Calculated properties

When Sc4C2As (space group Cmcm, orthorhombic) is calculated with r2SCAN, the shear modulus G is 82 GPa and the E is 200 GPa.